According to r²SCAN on HSE06 geometries, a Ge-site vacancy in zinc-blende SiGe (an ordered alloy, charge -1, spin 1/2, about Cs symmetry, nucleus: Si with 3 Ge at 2.42 to 2.46 Å, with the most spin) (remark: a lower, rearranged state exists; the state is in doubt; the ground state is unsure) has a N↑ − N↓ in the atom's Voronoi cell of 0.255 electrons.
At the optB88-vdW//r²SCAN+rVV10 level, the reaction Ru(dmbd)(CO)3 → Ru(dmbd)(CO)2* + CO (Ru(dmbd)(CO)3 = tricarbonyl(2,3-dimethylbutadiene)ruthenium) at a full inhibitor layer of (dimethylamino)trimethylsilane (bound by SiMe3(NMe2) + H* → SiC3H9* + C2H7N; 0.7 per nm²) on SiOCH model surface of methylated a-SiO2 (2.8 Si-CH3/nm², 1.4 OH/nm²) (simulation cell cross-section 1.45 nm²) (remark: not checked against measurements; a product has no bond to the surface, and might desorb; one patch of a glass that a learned potential made; the slab may have a lower form) shows a final-state energy with products adsorbed, relative to reactants at infinite separation of 0.78 eV and a ΔE_rxn (separated reactants → separated products) of 1.00 eV.